First-principles data

crystal & space group & functional & lowest optical phonon frequency at Γ (imaginary shown as negative) [1/cm] \\
\hline
AuPd8Fe2 & C2/m & GGA-PBEsol & 98.52 \\
PtCo4Fe & P6/mmm & MACE-MPA-0 (machine-learned potential) & 60.92 \\
Ga2Fe3 & R-3m & PET-OMat-S (machine-learned potential) & 144.6 \\
CuAuZr & I4mm & MACE-MPA-0 (machine-learned potential) & 123.8 \\
CuPtCo & I4mm & PET-OMat-S (machine-learned potential) & 132.3 \\
LaCoBC & P4/nmm & GGA-PBEsol & 98.63 \\
Cu6NiCo & P3m1 & GGA-PBEsol & 45.71 \\
In4Rh5Nb & P4/mmm & GGA-PBEsol & 53.23 \\